DFT results

Formula & Case & Method & Remark & Result \\
\hline
a-InGaZnO4 cooled at a rate of 3 × 10¹² K/s & In atom (neighbours O at 2.06, 2.11, 2.13, 2.20, 2.26 and 2.39 Å; nearest metal In at 3.07 Å; 5.12 Å from the defect) at an O vacancy (charge +1; the missing O was bonded to 1 In, 1 Ga and 2 Zn; nearest metals Ga at 1.8 Å, Zn at 2.1 Å, Zn at 2.5 Å, In at 2.6 Å and Ga at 3.5 Å) & HSE06 on r2SCAN geometries & a learned potential made the glass; it may ionize in a larger cell; this form is never the stable one in HSE06 & s-projected atomic spin population (PAW sphere) 0.003 electrons; atomic p spin population (PAW sphere) 0.002 electrons; n_d↑ − n_d↓ in the atom's PAW sphere 0.000 electrons \\
α-cristobalite SiO2(101) surface with 4.9 NH2 groups per nm² & inhibitor layer of butanethiol (bound by BuSH + NH2* → C4H9S* + NH3), lateral cell area: 1.63 nm² & r2SCAN+rVV10 & this method missed its lab check on layers' densities and losses; the slab has a lower form; this layer may not form & saturation coverage, until sites run out or further molecules gain over 0.5 eV less than the first 4.9 molecules per nm² \\